DFT results

[PBEsol] rhombohedral Co9 Cu1 Ta1 W1 (space group No. 160), Nb_Ta, sublattice concentration 1/4: substitution energy E_sub = 0.2 eV
[MACE-MPA-0 (machine-learned potential)] monoclinic In2 Pd1 (space group No. 12), Sn_In (11-fold site), sublattice concentration 1/24: substitution energy E_sub = -0.1 eV
[TM] trigonal C2 Ta1 V1 (space group No. 143), Nb_Ta (site 3 of 3), sublattice concentration 1/9 (remark: doubtful: it includes the strain energy of another functional's geometry): substitution energy E_sub = 0.1 eV
[r2SCAN] Ti5Te4 (space group I4/m), Zr substituting for Ti (7-fold site), 1 in 15: substitution energy E_sub = -0.2 eV
[HSE06] trigonal Mo1 Nb2 Se2 Te4 (space group No. 156), Cl_Se (site 1 of 2), sublattice concentration 1/8 (remark: doubtful: it includes the strain energy of another functional's geometry): substitution energy E_sub = 0.7 eV
[r2SCAN] chalcopyrite cadmium germanium arsenide, Pt_Ge, sublattice concentration 1/8: substitution energy E_sub = 0.9 eV
[r2SCAN] trigonal C3 Nb4 Ta1 V1 (space group No. 156), N_C (next to 3 Nb and 3 V), sublattice concentration 1/12: substitution energy E_sub = -1.3 eV
[BLYP] Pt2SnSi2 (space group P63/mmc), Al substituting for Sn, 1 in 8 (remark: doubtful: it includes the strain energy of another functional's geometry): substitution energy E_sub = -1.3 eV
[SevenNet-l3i5+D3(BJ) (machine-learned potential)] orthorhombic Al2 Ga1 In1 P4 (space group No. 17), Si_P (next to 4 Al), sublattice concentration 1/16: substitution energy E_sub = 2.2 eV
[r²SCAN+SOC] ε-dititanium nitride, W_Ti, sublattice concentration 1/16: substitution energy E_sub = 1.7 eV
[PET-MAD-S 1.6 (machine-learned potential)] orthorhombic P1 Pt3 Sr4 (space group No. 25), Na_Sr (next to 4 P and 3 Pt), sublattice concentration 1/16: substitution energy E_sub = 1.2 eV
[r2SCAN] cubic mercury telluride (HgTe) (space group No. 216), Ge_Hg, sublattice concentration 1/16: substitution energy E_sub = 1.1 eV
[optPBE-vdW] InGaPSb (space group P3m1), Si substituting for P, 1 in 9: substitution energy E_sub = 1.2 eV
[PBEsol] tetragonal Ga3 In1 P2 Sb2 (space group No. 115), Si_Ga (next to 4 Sb), sublattice concentration 1/12 (remark: doubtful): substitution energy E_sub = 1.0 eV
[r2SCAN] Co5Ag3 (space group P1), Cd substituting for Ag (next to 6 Ag and 6 Co), 1 in 12 (remark: doubtful: it includes the strain energy of another functional's geometry): substitution energy E_sub = -0.2 eV
[WC] cubic Au7 Ni1 (space group No. 225), Pt_Au (next to 10 Au and 2 Ni), sublattice concentration 1/28 (remark: doubtful: it includes the strain energy of another functional's geometry): substitution energy E_sub = 0.1 eV
[PBEsol] tetragonal Hf2 Ir1 Ni3 Si4 (space group No. 115), Al_Ni (8-fold site), sublattice concentration 1/12: substitution energy E_sub = 0.8 eV
[r2SCAN] NiAl2O4 (space group I41/amd), C substituting for O, 1 in 16 (remark: doubtful: the run may have ended in a false, metastable or unconverged electronic or spin state): substitution energy E_sub = 7.0 eV
[PET-OMat-S (machine-learned potential)] Nb2V3Al (space group P63/mmc), Ti substituting for Nb, 1 in 12: substitution energy E_sub = 0.2 eV
[rMS-RPBEl] cubic Ag1 Mg1 Sr2 (space group No. 225), La_Sr, sublattice concentration 1/16: substitution energy E_sub = -0.2 eV
[HSE06] MAX-phase Mo2GaC, Ni_Mo, sublattice concentration 1/16: substitution energy E_sub = 0.3 eV
[PBEsol] vysotskite (palladium sulfide), Zn_Pd (site 3 of 3), sublattice concentration 1/16: substitution energy E_sub = 0.0 eV
[HSE06] A15 Mo3Sn (space group Pm-3n), Ir substituting for Sn, 1 in 8: substitution energy E_sub = -0.3 eV
[r²SCAN+SOC] ScRuGa5 (space group P4/mmm), Ta substituting for Sc, 1 in 4: substitution energy E_sub = 2.0 eV